{"formula": "RePd12", "sg": "Im-3", "xc": "PET-OMat-S (machine-learned potential)", "remark": "without LO-TO splitting", "top optical phonon [cm-1]": 216}
{"formula": "C4H10F4GeS2", "sg": "P2_1/c", "case": "at 6 GPa", "xc": "r²SCAN+D3(BJ)", "remark": "without LO-TO splitting", "top optical phonon [cm-1]": 3226}
{"formula": "ordered AlP0.4As0.4Sb0.2", "sg": "C2", "xc": "GFN1-xTB (tight binding)", "remark": "without LO-TO splitting", "top optical phonon [cm-1]": 416}
{"formula": "ZnFeIr2", "sg": "Fm-3m", "xc": "SOGGA", "remark": "without LO-TO splitting", "top optical phonon [cm-1]": 235}
{"formula": "triclinic tetrathiafulvalene (C6H4S4)", "xc": "rVV10", "remark": "without LO-TO splitting", "top optical phonon [cm-1]": 3141}
{"formula": "C7H4F2Se", "sg": "P21/m", "case": "at 1 GPa", "xc": "rVV10", "remark": "doubtful: the cell isn't fully relaxed; without LO-TO splitting", "top optical phonon [cm-1]": 3132}
{"formula": "GdNb2Al4", "sg": "I4/mmm", "xc": "PET-OMat-S (machine-learned potential)", "remark": "without LO-TO splitting", "top optical phonon [cm-1]": 349}
{"formula": "Zn2InP2", "sg": "I4/mmm", "xc": "DFT-PBEsol", "remark": "without LO-TO splitting", "top optical phonon [cm-1]": 272}
{"formula": "ScInO3", "sg": "P2/m", "xc": "MACE-MPA-0 (machine-learned potential)", "remark": "without LO-TO splitting", "top optical phonon [cm-1]": 837}
{"formula": "C4H6S", "sg": "C2/c", "xc": "r²SCAN+D3(BJ)", "remark": "without LO-TO splitting", "top optical phonon [cm-1]": 3143}
{"formula": "SrCoF6", "sg": "R-3m", "xc": "PET-OMat-S (machine-learned potential)", "remark": "without LO-TO splitting", "top optical phonon [cm-1]": 582}
{"formula": "Sc2FeC2", "sg": "C2/m", "xc": "PET-OMat-S (machine-learned potential)", "remark": "without LO-TO splitting", "top optical phonon [cm-1]": 723}
{"formula": "Au2CdSiSe4", "sg": "Pmn2_1", "xc": "MACE-MPA-0+D3(BJ) (machine-learned potential)", "remark": "without LO-TO splitting", "top optical phonon [cm-1]": 363}
{"formula": "V10FeCo", "sg": "I4/mmm", "xc": "SevenNet-0 (machine-learned potential)", "remark": "without LO-TO splitting", "top optical phonon [cm-1]": 228}
{"formula": "TiVGe2Si2", "sg": "F222", "xc": "PET-OMat-S (machine-learned potential)", "remark": "without LO-TO splitting", "top optical phonon [cm-1]": 411}
{"formula": "PuAl2", "sg": "P6/mmm", "xc": "DFT-r2SCAN", "remark": "not the ground state; doubtful: it relaxed to a cell whose proportions differ from the given one's by over 8%; without LO-TO splitting", "top optical phonon [cm-1]": 353}
{"formula": "WMoRuNi", "sg": "Pmm2", "xc": "DFT-PBEsol", "remark": "without LO-TO splitting", "top optical phonon [cm-1]": 244}
{"formula": "YIn2Ga2Sb5", "sg": "Immm", "xc": "MACE-MPA-0 (machine-learned potential)", "remark": "without LO-TO splitting", "top optical phonon [cm-1]": 172}
{"formula": "P2S3", "sg": "Pnma", "xc": "PET-OMAD-S+D3(BJ) (machine-learned potential)", "remark": "without LO-TO splitting", "top optical phonon [cm-1]": 499}
{"formula": "Nb2TaAl", "sg": "P4/mmm", "xc": "WC", "remark": "without LO-TO splitting", "top optical phonon [cm-1]": 304}
{"formula": "ordered Ga0.5Al0.5As", "sg": "P-4m2", "case": "+5.4% [100]/[001] shear strain", "xc": "DFT-PBEsol", "remark": "without LO-TO splitting", "top optical phonon [cm-1]": 384}
{"formula": "ordered Sr0.5Ca1.5IrAgN", "sg": "Fmmm", "xc": "vdW-DF2", "remark": "without LO-TO splitting", "top optical phonon [cm-1]": 805}
{"formula": "Sr3Ag2Zn2Sb4", "sg": "P-3m1", "xc": "DFT-PBEsol", "remark": "without LO-TO splitting", "top optical phonon [cm-1]": 179}
{"formula": "AgSO3", "sg": "P2_1/m", "xc": "DFT-PBEsol", "remark": "without LO-TO splitting", "top optical phonon [cm-1]": 1056}